[HSE06 hybrid DFT] Sn₂O₃ in R3m: calculated least direct gap = 3.76 eV, density = 6.85 g/cm³, energy above competing phases = 196 meV/atom
[HSE06 hybrid DFT] orthorhombic LaInO3 in Pnma: calculated band gap = 4.27 eV
[r²SCAN+rVV10] Bi2Cr5O18 in P1: density = 4.19 g/cm³, energy above competing phases = 50 meV/atom, cohesive energy = 4.64 eV/atom
[r2SCAN meta-GGA] Yb5(PO4)3(OH) in P63 (remark: with spin-orbit coupling): energy above competing phases = 66 meV/atom
[r2SCAN meta-GGA] ordered LiZnGa₀.₅Al₀.₅As₂ in I4̄2m, (1 0 2) facet: surface energy = 0.61 J/m2
[r²SCANh] CuAl₃SnAs₄Se in P1: net magnetic moment = 0.00 μB/atom
[r2SCAN meta-GGA] B2 RhGa: bulk modulus = 211 GPa
[r²SCAN+rVV10] BeGa₂GeAs₄ in I4̄2m: net magnetic moment = 0.00 μB/atom
[r2SCAN meta-GGA] NaTl₃Ag₂Mg₂Hg₂S₁₀ in C222, (1 0 0) facet: surface energy = 0.37 J/m2
[r²SCAN+rVV10] Mg3Se2S in Cc: formation energy = -1.51 eV/atom
[r2SCAN meta-GGA] ScRu₂Ga in Fm3̄m: volume = 14.8 Å³/atom
[r2SCAN meta-GGA] La₂LuZr₅S₁₁ in Cm: formation energy = -2.06 eV/atom